Computed values

[PET-OMat-S (machine-learned potential)] tetragonal Cr5 Mo2 (space group I4/mmm): G_H = 97.59 GPa, aggregate Young's modulus Y (VRH) = 252.4 GPa, C11 = 371.6 GPa, C12 = 96.08 GPa, C13 = 130.2 GPa, C33 = 379.3 GPa
[DFT (PBEsol)] tetragonal Hg4 Mg1 S1 Te4 (space group I-4m2): G_H = 12.96 GPa, aggregate Young's modulus Y (VRH) = 35.33 GPa, C11 = 67.45 GPa, C12 = 26.08 GPa, C13 = 37.65 GPa, C33 = 51.30 GPa
[DFT (r2SCAN)] cubic Co1 Ru2 Si1 (space group F-43m) (remark: doubtful: the cell is unstable against strain in DFT): G_H = 66.43 GPa, aggregate Young's modulus Y (VRH) = 182.0 GPa, C11 = 280.9 GPa, C12 = 209.0 GPa, C44 = 100.1 GPa, Poisson's ratio (Voigt–Reuss–Hill average) = 0.370
[rVV10] TaCoTe5 (space group Cmcm): G_H = 17.89 GPa, aggregate Young's modulus Y (VRH) = 46.72 GPa, Poisson's ratio (Voigt–Reuss–Hill average) = 0.306
[MACE-MPA-0 (machine-learned potential)] trigonal Ge1 P1 Sb2 Sc4 (space group P-3m1): G_H = 30.53 GPa, aggregate Young's modulus Y (VRH) = 79.86 GPa, C11 = 90.56 GPa, C12 = 47.51 GPa, C13 = 63.06 GPa, C33 = 104.2 GPa
[EAM (force field)] cubic Al1 Mo3 (space group Fm-3m): G_H = 75.12 GPa, aggregate Young's modulus Y (VRH) = 196.7 GPa, C11 = 271.9 GPa, C12 = 121.9 GPa, C44 = 75.20 GPa, Poisson's ratio (Voigt–Reuss–Hill average) = 0.309
[DFT (PBEsol)] LuInO3 (space group R3c): G_H = 61.82 GPa, aggregate Young's modulus Y (VRH) = 164.3 GPa, C11 = 270.8 GPa, C12 = 147.0 GPa, C13 = 110.3 GPa, C33 = 197.6 GPa
[DFT (r2SCAN)] tetragonal Cu2 Hf1 Mg1 Te4 (space group I-42m): G_H = 13.88 GPa, aggregate Young's modulus Y (VRH) = 38.07 GPa, C11 = 61.30 GPa, C12 = 43.30 GPa, C13 = 41.80 GPa